First-principles data

## cubic F6 Li1 Rb2 Sb1 (Fm$\bar{3}$m)
r2SCAN results
quadrupole coupling of ¹²¹Sb: 0.00 mm/s

## orthorhombic Ge1 Sb1 Te4 Y1 (Pnma), temperature: 900, bands: hse06, carriers: holes, doping: 19
phonons at Γ and the response to a field (r2SCAN) results
static permittivity, as AMSET was given it: 76.1
polar phonon's effective energy: 15 meV

## orthorhombic As2 Se1 Th3 (Immm), spin-orbit: if heavy
the Boltzmann equation for a metal (on r2SCAN's electron-phonon coupling, with PBEsol's spin-orbit correction) results
phonon-limited resistivity at 300 K: 19.25 μΩ cm
phonon-limited resistivity at 300 K along the best direction in r2SCAN, with any correction for spin-orbit coupling: 18.79 μΩ cm
ratio of the highest to the lowest resistivity by direction in r2SCAN, with any correction for spin-orbit coupling: 1.04
mean free path of electrons at 300 K in r2SCAN, with any correction for spin-orbit coupling: 7.0 nm
Drude lifetime of the electrons at 300 K in r2SCAN, with any correction for spin-orbit coupling: 9.1 fs
resistivity at 300 K of a square wire 8 nm wide in r2SCAN, with any correction for spin-orbit coupling: 28.5 μΩ cm

## tetragonal Al2 Ga1 Li1 N4 Sr1 (P4$_{2}$/m)
r2SCAN+rVV10 results
bulk modulus: 140 GPa

## Zn2In3Sn (P-4m2)
r2SCAN results
bulk modulus: 51 GPa

## double perovskite strontium aluminum niobate
Meep, on r2SCAN with the gap of HSE06 results
wire-grid extinction ratio at 193 nm: 25.9 dB
wire-grid transmittance at 193 nm: 28 %

## cubic Ca4 H12 Mg1 Ni3 (Im$\bar{3}$m)
r2SCAN, from the optical spectrum results
plasma energy of the free electrons: 3.57 eV

## trigonal C3 Ca1 Li3 Mg2 P3 (P$\bar{3}$m1)
PBEsol results
bulk modulus: 68 GPa